First-principles data

Within DFT-PBEsol, a substitutional Cu impurity at the Cd site in perovskite CdSnO$_{3}$ (substitution level 1/8) is found to have a net spin moment of the cell of 1 μB and a largest spin moment on one atom of 0.574 μB.
Within LAK, N substituting for O (site 2 of 4) in MgCdS2O8 (Amm2) (12.5% N) is found to have a net spin moment of the cell of 1 μB and a largest spin moment on one atom of 0.580 μB.
C substituting for N (next to 1 Al and 5 Ga) in Ga3AlN4 (Cmmm) (12.5% C) was studied in DFT-PBE (remark: doubtful: the moment doesn't fit the electron count, so bands are partly filled on this k-mesh), where its net spin moment of the cell equals 0.788 μB and its largest spin moment on one atom equals 0.181 μB.
A neutral missing Si atom (site 2 of 2) in ordered Ge$_{0.25}$Si$_{0.75}$O$_{2}$ (Cmmm, no. 65) (24-atom simulation cell) was studied in DFT-PBEsol (remark: doubtful: the moment doesn't fit the electron count, so bands are partly filled on this k-mesh), where its net spin moment of the cell equals 3.031 μB and its largest spin moment on one atom equals 0.494 μB.
A substitutional In impurity at the Mg site (site 2 of 2) in ordered Mg$_{0.4}$Zn$_{0.6}$S (R3m, no. 160) (substitution level 1/8) was studied in AM05 (remark: doubtful: the moment doesn't fit the electron count, so bands are partly filled on this k-mesh), where its net spin moment of the cell equals 0.556 μB and its largest spin moment on one atom equals 0.189 μB.
A substitutional Pt impurity at the Ni site in Cs$_{2}$NiO$_{2}$ (I4/mmm, no. 139) (substitution level 1/5) was studied in DFT-PBEsol, where its net spin moment of the cell equals 6.001 μB and its largest spin moment on one atom equals 1.180 μB.
A neutral missing Al atom in Ti$_{2}$Ni$_{2}$AlSb (R3m, no. 160) (24-atom simulation cell) was studied in DFT-PBEsol, where its net spin moment of the cell equals 1.065 μB and its largest spin moment on one atom equals 0.126 μB.
Within r²SCAN+D3(BJ), a substitutional O impurity at the N site (next to 3 Si and 1 Zn) in ZnSiN$_{2}$ (P3m1, no. 156) (substitution level 1/18) (remark: doubtful) is found to have a net spin moment of the cell of 0.333 μB and a largest spin moment on one atom of 0.013 μB.
Bi substituting for Ti in TiSiO4 (F-43m) (1 in 4) was studied in revPBE, where its net spin moment of the cell equals 1 μB and its largest spin moment on one atom equals 0.186 μB.
A substitutional Pb impurity at the Ga site in GaP (P3m1, no. 156) (substitution level 1/18) was studied in DFT-PBE (remark: doubtful), where its net spin moment of the cell equals 0.500 μB and its largest spin moment on one atom equals 0.042 μB.
A neutral missing Mn atom in Ruddlesden-Popper Sr$_{2}$MnO$_{4}$ (28-atom simulation cell) was studied in PW91 (remark: doubtful), where its net spin moment of the cell equals 0.273 μB and its largest spin moment on one atom equals 2.316 μB.
A neutral missing Th atom in Th$_{2}$N$_{2}$Se (I4/mmm, no. 139) (25-atom simulation cell) was studied in r²SCAN+D3(BJ)-ATM (remark: doubtful: the moment doesn't fit the electron count, so bands are partly filled on this k-mesh), where its net spin moment of the cell equals 3.561 μB and its largest spin moment on one atom equals 0.530 μB.
Within DFT-r2SCAN, a substitutional As impurity at the O site in α-Ga$_{2}$O$_{3}$ (R-3c, no. 167) (doped with 8.33% arsenic) is found to have a net spin moment of the cell of 1 μB and a largest spin moment on one atom of 0.365 μB.
Within DFT-PBEsol, a neutral As vacancy (next to 1 Al and 3 Ga) in Ga2AlAs3 (Cm) (30-atom cell) (remark: doubtful: the moment doesn't fit the electron count, so bands are partly filled on this k-mesh) is found to have a net spin moment of the cell of 0.611 μB and a largest spin moment on one atom of 0.093 μB.
Within DFT-PBE, a substitutional Ba impurity at the Sr site in Sr$_{2}$LaFeO$_{6}$ (R-3, no. 148) (substitution level 1/6) is found to have a net spin moment of the cell of 9.002 μB and a largest spin moment on one atom of 2.436 μB.
Within DFT-PBE, a neutral Mo-on-Se antisite in ordered W$_{0.5}$Mo$_{0.5}$SSe (P-6m2, no. 187) (24-atom simulation cell) is found to have a net spin moment of the cell of 2 μB and a largest spin moment on one atom of 1.406 μB.
Within DFT (LDA), a substitutional C impurity at the N site (site 2 of 2) in orthorhombic MgGeN$_{2}$ (doped with 6.25% carbon) is found to have a net spin moment of the cell of 1 μB and a largest spin moment on one atom of 0.333 μB.
A neutral W-on-Te antisite (site 1 of 4) in ordered W$_{0.75}$Mo$_{0.25}$SeTe (P3m1, no. 156) (36-atom simulation cell) was studied in rev-vdW-DF2 (remark: doubtful), where its net spin moment of the cell equals 0.380 μB and its largest spin moment on one atom equals 0.105 μB.
A neutral missing Ge atom (site 1 of 5) in ordered Si$_{0.5}$Ge$_{2.5}$N$_{4}$ (Pm, no. 6) (28-atom simulation cell) was studied in DFT-r2SCAN, where its net spin moment of the cell equals 4 μB.
A neutral missing F atom in cubic perovskite LiBaF$_{3}$ (40-atom simulation cell) was studied in DFT (LDA), where its net spin moment of the cell equals 1 μB and its largest spin moment on one atom equals 0.158 μB.
A substitutional Zn impurity at the Ga site (site 2 of 2) in MnGa$_{2}$S$_{4}$ (I-4, no. 82) (doped with 25% zinc) was studied in mBJ, where its net spin moment of the cell equals 9 μB and its largest spin moment on one atom equals 4.125 μB.
A substitutional Sn impurity at the Bi site in BiSbS$_{2}$I$_{2}$ (Pmc2$_{1}$, no. 26) (substitution level 1/4) was studied in DFT (LDA) (remark: doubtful: the moment doesn't fit the electron count, so bands are partly filled on this k-mesh), where its net spin moment of the cell equals 0.625 μB and its largest spin moment on one atom equals 0.166 μB.
A substitutional Zn impurity at the B site in w-BN (P6$_{3}$mc, no. 186) (substitution level 1/24) was studied in HSEsol (remark: doubtful), where its net spin moment of the cell equals 0.250 μB and its largest spin moment on one atom equals 0.034 μB.
Within DFT-r2SCAN, a neutral missing Si atom (site 1 of 2) in YSi$_{2}$TaO$_{8}$ (I-4m2, no. 119) (36-atom simulation cell) is found to have a net spin moment of the cell of 4.001 μB and a largest spin moment on one atom of 0.696 μB.